Simulation summary

When a substitutional Au impurity at the Hf site in baddeleyite-type hafnium oxide (net spin moment: 1 μB for charge 0, 0 μB for charge -1) is calculated with DFT-HSE06 (remark: one charge is never the lowest (negative U)), the ΔQ in the one-dimensional configuration coordinate diagram (0/-1) is 3.39 amu^½ Å and the ΔR$_{max}$ between charge states 0 and -1 is 0.22 Å.